Computed values

Within r2SCAN+rVV10, monoclinic BaGaSbS4 (space group #11) is found to have an average net Bader charge per Ba atom of 1.55 e, an average net Bader charge per Ga atom of 1.30 e, an average net Bader charge per Sb atom of 1.30 e and an average net Bader charge per S atom of -1.04 e.

Within r2SCAN+rVV10, orthorhombic BaEr2Te4 (barium erbium telluride) (space group #62) is found to have an average net Bader charge per Ba atom of 1.41 e, an average net Bader charge per Er atom of 1.80 e and an average net Bader charge per Te atom of -1.25 e.

monoclinic BiAuF8 (bismuth gold fluoride) (space group #11) was studied in r2SCAN+rVV10, where its average net Bader charge per Bi atom equals 2.32 e, its average net Bader charge per Au atom equals 2.21 e and its average net Bader charge per F atom equals -0.57 e.

Sr3CaNi2 (space group C2/m) was studied in r2SCAN+rVV10, where its average net Bader charge per Sr atom equals 0.81 e, its average net Bader charge per Ca atom equals 0.69 e and its average net Bader charge per Ni atom equals -1.56 e.

orthorhombic In (space group #64) was studied in DFT (r2SCAN), where its average net Bader charge per In atom equals 0.00 e.

Within r2SCAN+rVV10, rhombohedral BaZr4Te8 (barium zirconium telluride) (space group #166) is found to have an average net Bader charge per Ba atom of 1.43 e, an average net Bader charge per Zr atom of 1.72 e and an average net Bader charge per Te atom of -1.04 e.

orthorhombic Ti6Mn5Fe intermetallic (space group #71) was studied in DFT (r2SCAN), where its average net Bader charge per Ti atom equals 1.12 e, its average net Bader charge per Mn atom equals -1.07 e and its average net Bader charge per Fe atom equals -1.35 e.

Rh2Pt6Zn (space group C2/m) was studied in DFT (r2SCAN), where its average net Bader charge per Rh atom equals 0.18 e, its average net Bader charge per Pt atom equals -0.18 e and its average net Bader charge per Zn atom equals 0.72 e.